Calculated properties

GaAlSb2 (space group P-4m2), neutral Al vacancy, Al-rich | r²SCAN+rVV10 | E_form: 2.75 eV
orthorhombic La2AgSe (space group Cmcm), neutral point defect V_Ag, Ag-rich conditions | r2SCAN | E_form: 1.05 eV
tetragonal ordered Mg0.2Cd0.8Te (space group I-4), neutral point defect V_Te, Te-rich conditions | r²SCAN+rVV10 | E_form: 2.80 eV
kesterite Cu2ZnSiTe4, neutral point defect V_Cu, Cu-rich conditions | r²SCAN+rVV10 | E_form: 0.08 eV
tetragonal MgPdZn2 (space group I4/mmm), neutral point defect V_Zn, Zn-rich conditions | r2SCAN | E_form: 0.83 eV
orthorhombic NbPdSi (space group Pnma), neutral point defect V_Pd, Pd-rich conditions | r2SCAN | E_form: 2.00 eV
Ca3VN3 (space group Cmcm), neutral N vacancy, N-rich | r2SCAN | E_form: 4.03 eV
orthorhombic K2PbTe2 (space group Cmc21), neutral point defect V_K, K-rich conditions | r²SCAN+rVV10 | E_form: 2.14 eV
orthorhombic Na2ZnSe2 (space group Ibam), neutral point defect V_Se, Se-rich conditions | HSE06 | E_form: 3.18 eV
trigonal In5As3Se3 (space group P31m), neutral point defect V_Se, Se-rich conditions | r2SCAN | E_form: 2.30 eV
MgGa2O4 (space group P4122), neutral O vacancy, O-rich | HSE06 | E_form: 5.29 eV
Ca2AsBr (space group R-3m), neutral Br vacancy, Br-rich | r2SCAN | E_form: 4.29 eV
tetragonal LaRuGeH (space group P4/nmm), neutral point defect V_La, La-rich conditions | r2SCAN | E_form: 4.87 eV
orthorhombic Sm2GaTe (space group Cmcm), neutral point defect V_Ga, Ga-rich conditions | r2SCAN | E_form: 2.62 eV
orthorhombic La2Pd3In4 (space group Pnma), neutral point defect V_La, La-rich conditions | r2SCAN | E_form: 3.37 eV
orthorhombic BiMg2O2(PO4) (space group Cmcm), neutral point defect V_O, O-rich conditions | r2SCAN | E_form: 4.58 eV